{"compound": "amorphous form of Ga2O3", "system": "O atom (neighbours Ga at 1.86 Å (which has 5 O), Ga at 1.86 Å (5 O), Ga at 1.90 Å (5 O); H at 2.23 Å; 2.23 Å from the defect) at interstitial H (charge 0; as unbonded H; nearest metals Ga at 2.4 Å, Ga at 2.7 Å, Ga at 2.8 Å, Ga at 2.9 Å and Ga at 3.0 Å)", "method": "LAK on r2SCAN geometries", "remark": "a learned potential made the glass; this form is never the stable one in HSE06", "Fermi contact coupling A_iso of ¹⁷O [MHz]": -51.8, "¹⁷O hyperfine tensor eigenvalue closest to zero [MHz]": -40.0, "oxygen-17 principal hyperfine parameter A of intermediate magnitude [MHz]": -40.0, "principal value of A(¹⁷O) with the largest magnitude [MHz]": -75.5}
{"compound": "amorphous HfO2 film surface with an areal OH density of 6.7/nm²", "system": "(cyclopentadienyl)tris(dimethylamido)hafnium adsorbed on a full inhibitor layer of butylphosphonic acid (bound by BuPO3H2 + OH* → PC4H10O3* + H2O; 3.3 per nm²), at a gas pressure of 10 Pa, in a 1.19 nm² simulation cell", "method": "transition-state theory on optB88-vdW//r2SCAN+rVV10", "remark": "not checked against measurements; one patch of a glass that a learned potential made; with estimated vibrations", "log10 θeq of the intact molecule at 250 °C, neglecting reactions": -5.1}
{"compound": "the gas-phase dissociative ionization e⁻ + TeOF3 → TeOF2 + F⁺ + 2 e⁻", "method": "ωB97M-V//ωB97X-D3(BJ)", "remark": "not checked against measurements", "thermochemical onset at 0 K [eV]": 19.36}
{"compound": "Nb2AlC MAX phase", "system": "structure optimized with r2SCAN", "method": "r2SCAN", "ρλ along the a axis at constant λ [×10⁻¹⁶ Ω m²]": 9.93, "product of bulk resistivity and electron mean free path for current along c, with constant mean free path [×10⁻¹⁶ Ω m²]": 41.9, "product of bulk resistivity and electron mean free path ρ0λ (constant λ, conductivity averaged over directions) [×10⁻¹⁶ Ω m²]": 13.3}
{"compound": "CH3N(CH2)CH3* → CH3N(CH2)CH2* + H* on Ni(111)", "method": "harmonic transition-state theory on rev-vdW-DF2", "remark": "this method missed its lab check on barriers", "log₁₀ of the forward rate constant kf (s⁻¹) at 200 °C": 5.4, "log₁₀ of the forward rate constant kf (s⁻¹) at 300 °C": 6.6, "log₁₀ of the forward rate constant kf (s⁻¹) at 400 °C": 7.5, "log10 of the reverse rate constant in s⁻¹ at 300 °C, per site at unit coverages": 5.7}
{"compound": "otherwise H-covered Si(001)-2×1", "system": "band of the Si-Ge stretch of GeH3 bonded to Si (mixed with the motion of the slab's own bonds; 2 modes per cell) at the reacting site after the step Ge2H6(g) → GeH3* + GeH3* (at the two atoms of one dimer (bare Si and bare Si)), 2.4 nm² cell", "method": "r2SCAN+rVV10", "remark": "the product may have lower forms; less sure, as it couples to atoms that were held", "harmonic band position averaged over modes with intensities as weights [1/cm]": 414}
{"compound": "Be-doped GaN in the planar-constrained layered hexagonal phase (18.8% cation substitution, compensating vacancies at 6.25% of N sites)", "system": "stress-free, Ga39Be9N45 SQS supercell, one configuration", "method": "r2SCAN", "remark": "not checked against measurements", "energy relative to the wurtzite-type (B4) structure [meV per formula unit]": 414.8}
{"compound": "interstitial fluorine in amorphous InGaZnO4", "system": "charge -1, as a fluoride ion, with F bonded to Zn at 2.02 Å, Zn at 2.06 Å, In at 2.31 Å", "method": "r2SCAN", "remark": "a learned potential made the glass", "largest harmonic vibrational wavenumber with only the defect atoms free to move [1/cm]": 404, "Bader partial charge on that fluorine [e]": -0.80}
{"compound": "gas-phase dissociative ionization e⁻ + TeMe(vinyl) → Te(vinyl)⁺ + CH3 + 2 e⁻", "method": "PBE0-D3(BJ)//ωB97X-D3(BJ)", "remark": "not checked against measurements", "thermochemical onset at 0 K [eV]": 10.42}
{"compound": "the gas-phase reaction AsH2(OMe) → AsH3 + HCHO", "method": "transition-state theory on ωB97M-V//PBE0-D3(BJ)", "remark": "not checked against measurements", "log10 k_uni (s⁻¹) in the high-pressure limit at 200 °C": -19.2, "log10 k_uni (s⁻¹) in the high-pressure limit at 300 °C": -13.6, "log10 k_uni (s⁻¹) in the high-pressure limit at 400 °C": -9.5}
{"compound": "am-Al2O3 with a surface OH concentration of 7.2 per nm²", "system": "surface O atom (bonded to H and 2 Al; donating an H bond to O; 2.5 Å below the adsorbate-free surface's top heavy atom) beside intact adsorbed SiH2I2, surface coverage 0.90 nm⁻²", "method": "HSE06 ΔSCF on r2SCAN+rVV10 geometries", "remark": "its lab check passed, but had no case like this; one small patch, and a learned potential made the glass; the surface is metastable, as it has a lower form; partly dissociated, with a bond stretched by over 18%; a bond of the surface opens", "O 1s binding energy (referenced to the vacuum level of the adsorbate-free surface, calibrated to one measured line) [eV]": 537.93, "O 1s chemical shift referenced to the substrate's own O 1s line [eV]": 1.94}
{"compound": "the third transition state in the aqueous cleavage of the Ta-O bond of TaO(OH)2-OTaO(OH)2 (a cluster model of Ta2O5) by H2PO4⁻", "system": "3 further explicit waters, etchant at 1 mol/L, a path on which the metal first binds the new group; at this point: Ta-O breaks", "method": "B3LYP-D4/C-PCM", "tantalum–oxygen separation along the bond to the leaving group [Å]": 3.288, "imaginary frequency magnitude [1/cm]": 68}
{"compound": "amorphous MoO3 with 4.1 OH per nm² (a model of molybdenum's native oxide)", "system": "reaction Mo(NtBu)2(NMe2)2 → Mo(NtBu)2(NMe2)* + NMe2* (Mo(NtBu)2(NMe2)2 = bis(tert-butylimido)bis(dimethylamido)molybdenum), 1.46 nm² cell", "method": "r2SCAN+rVV10", "remark": "not checked against measurements; one patch of a glass that a learned potential made", "reaction energy before product desorption, relative to the separated reactants [eV]": -1.79}
{"compound": "anatase TiO2 with 1 Si for Ti in 8 formula units", "system": "(101) film at -2% biaxial strain, space group Cm", "method": "LDA", "remark": "not checked against measurements", "E(strained) − E(stress-free) [meV per formula unit]": 21.8, "mean biaxial stress (negative if compressive) [GPa]": -5.3}
{"compound": "the reaction Mo(Cp)* → Mo(cyclo[CCHCHCHCH])* + H* on Mo/N-terminated β-Mo2N(001)", "method": "r2SCAN+rVV10//rev-vdW-DF2", "remark": "the same calculation in rev-vdW-DF2 missed its lab check", "barrier height from the adsorbed reactant to the transition state [eV]": 0.78}
{"compound": "H interstitial in amorphous In-Zn-O (In:Zn = 5:1)", "system": "structure 2, 174 atoms per cell", "method": "HISS + transition-state theory with r2SCAN prefactors", "remark": "a learned potential made the glass; the activation energy is too high, to judge by measurements", "diffusion activation energy of the defect (charge state +1, 100–400 °C) [eV]": 1.16, "log10 of the Arrhenius prefactor of the diffusivity in cm²/s for charge +1 between 100 and 400 °C": -1.3}